DFT results

La6Ca3BC2Ge3 (C2/m) by r2SCAN => density 5.028 g/cm³, mean distance to the nearest neighbour 2.699 Å, lattice constant a 12.38 Å, lattice constant b 7.283 Å, lattice constant c 8.841 Å, β of the conventional cell 91.25 °
Zn2PbSrO2S2 (P3m1), -2.4% uniaxial strain along [11-20] by r2SCAN+rVV10 => onset of strong absorption (10 per μm) 3.369 eV, reflectance at 589 nm 19.45 %, refractive index at 589 nm 2.578, extinction coefficient at 589 nm 0.000, refractive index at 193 nm 2.288, extinction coefficient at 193 nm 1.371
Zn3Mn2Hf (P4/mmm) by HSE06 => volume 16 Å³ per atom
Sn2TiIn3O6 (C2/m) by EV93 => density of states within about 0.4 eV of the Fermi level 0.168 states/eV per atom
Ni4AgAl3 (P4/mmm) by PET-OMat-S (machine-learned potential) => volume 13 Å³ per atom
Pb4Mg2I11Br (Pm) by rVV10 => mean distance from the Mg site to its 6 nearest neighbours 2.978 Å
cubic pyrochlore calcium pyrotantalate by r2SCAN => hole mass (harmonic mean over directions) 1.700 m_e
WZn2MgN4 (I-42m) by r2SCAN => mean electron mass 0.65 electron masses
ZnPtCoTi (F-43m), on the lattice of TiCoNiZn by PBEsol => density of states within about 0.2 eV of the Fermi level 0.562 states/eV per atom, mean Fermi velocity 3.046 10⁵ m/s, spin polarisation near the Fermi level 17.58 %, elastic constant C11 316.1 GPa, elastic constant C12 326.5 GPa, elastic constant C44 146.8 GPa
Al7NiRh2Ru4 (C2/m) by PBEsol => volume 13 Å³ per atom
WV2Si6 (C222), -2% uniaxial strain along [001] by r2SCAN+SOC => density of states within about 0.2 eV of the Fermi level 0.369 states/eV per atom, uniaxial stress, positive in tension -9.442 GPa
Cd3SnTe4 (Pm-3m), +0.75% shear strain between [110] and [001] by LDA => calculated band gap 0.0 eV